With DD-PBE0 on HSE06 geometries, we obtain for a defect pair of a Sc-for-Mg substitution and a Li-for-Mg substitution in rock salt MgO (charge +1, spin 1/2, about Cs symmetry, nucleus: Mg with 6 O at 2.01 to 2.21 Å, 2.21 Å from the atom with the most spin) (remark: HSE06, which gave the structure, may spread the hole too far) a quadrupole coupling eQVzz/h of ²⁵Mg of 6.17 MHz and a net spin on the atom (in its Voronoi cell) of 0.005 electrons.
With r²SCAN on HSE06 geometries, we obtain for a defect pair of a Sc-for-Hf substitution and a Mg-for-Hf substitution in monoclinic HfO2 (charge 0, spin 1/2, about C1 symmetry, nucleus: Mg with 7 O at 2.00 to 2.44 Å, part of the defect, 2.44 Å from the atom with the most spin) (remark: the sign means little, as η is near 1) a quadrupole coupling eQVzz/h of ²⁵Mg of 3.52 MHz.